Calculated properties

- β-ditantalum nitride: PET-MAD-S 1.6 (machine-learned potential) lowest optical phonon at the zone centre (negative if imaginary) 88.89 cm⁻¹
- barium zinc oxysulfide (BaZnOS) [P3m1]: HISS+SOC lowest optical phonon at the zone centre (negative if imaginary) 84.87 cm⁻¹
- Al4NP2Sb [P3m1], same cell size and shape as Ga4NP2Sb: HSE06 hybrid DFT lowest optical phonon at the zone centre (negative if imaginary) 55.44 cm⁻¹
- CdS2Sn [P4/mmm], same cell size and shape as CdPbS2: optB88-vdW lowest optical phonon at the zone centre (negative if imaginary) -47.90 cm⁻¹
- gallium niobate (GaNbO4) [C2/m], +1.5% (010) biaxial strain: r2SCAN meta-GGA lowest optical phonon at the zone centre (negative if imaginary) 117.7 cm⁻¹
- NiPt3 [Pmmm]: MACE-MPA-0 (machine-learned potential) lowest optical phonon at the zone centre (negative if imaginary) 73.03 cm⁻¹
- ordered Cd0.5Hg0.5S0.75Se0.25 [Amm2]: DFT (PBEsol) lowest optical phonon at the zone centre (negative if imaginary) 23.31 cm⁻¹, mean lattice thermal conductivity at 300 K 1.805 W/(m K), mean lattice thermal conductivity at 300 K with a single isotope of each element 1.821 W/(m K)
- AgAuSn8 [C222], -1% (100) biaxial strain: DFT (PBEsol) lowest optical phonon at the zone centre (negative if imaginary) 24.19 cm⁻¹
- ordered Ti2CGe0.5Sn0.5 [P-6m2]: DFT (PBEsol) lowest optical phonon at the zone centre (negative if imaginary) 80.47 cm⁻¹, resistivity from phonons at 300 K (in the basal plane) 14.15 μΩ cm, resistivity from phonons at 300 K (along c) 46.93 μΩ cm, electron-phonon coupling constant λ 0.304, electrons' mean free path at 300 K 8.681 nm
- N2SeZr2 [P63/mmc], ε_biax = +1% in the (0001) plane, all other strains zero: r2SCAN meta-GGA lowest optical phonon at the zone centre (negative if imaginary) 68.81 cm⁻¹
- CdMg2Sn2Te5 [R3m]: PET-MAD-S 1.6 (machine-learned potential) lowest optical phonon at the zone centre (negative if imaginary) -25.01 cm⁻¹
- As2BaMg2O8 [R-3]: r2SCAN meta-GGA lowest optical phonon at the zone centre (negative if imaginary) 78.47 cm⁻¹, mean lattice thermal conductivity at 300 K 3.380 W/(m K), lattice thermal conductivity across the c axis at 300 K 4.248 W/(m K), lattice thermal conductivity along the c axis at 300 K 1.645 W/(m K), mean lattice thermal conductivity at 300 K with a single isotope of each element 3.403 W/(m K)
- ordered Mg0.5Zn0.5S0.75Te0.25 [P3m1], P = 6 GPa: DFT (PBEsol) lowest optical phonon at the zone centre (negative if imaginary) 19.97 cm⁻¹
- ordered CdSn0.5Si0.5As2 [I-42m], +3.6% uniaxial deformation along [100], cell otherwise fixed: MACE-MPA-0 (machine-learned potential) lowest optical phonon at the zone centre (negative if imaginary) 45.19 cm⁻¹
- eta-AuSn4 [Ccce], -3% [100] uniaxial strain: MACE-MPA-0 (machine-learned potential) lowest optical phonon at the zone centre (negative if imaginary) 19.93 cm⁻¹
- CuInPt2 [Fm-3m]: PET-OMat-S (machine-learned potential) lowest optical phonon at the zone centre (negative if imaginary) 81.56 cm⁻¹